First-principles data

1. CuInSiS4 (I-4): r²SCAN n_avg (long-wavelength limit, mean over directions) 2.494
2. tetragonal Zn5Al2S8 (I-4m2, No. 119): PBEsol n_avg (long-wavelength limit, mean over directions) 2.404, birefringence (n_e − n_o) -0.003
3. rhombohedral InAlO3 (R3c, No. 161): PBEsol n_avg (long-wavelength limit, mean over directions) 2.053, birefringence (n_e − n_o) -0.064
4. rhombohedral Ag3NbS3Se (R3m, No. 160): PBEsol n_avg (long-wavelength limit, mean over directions) 2.357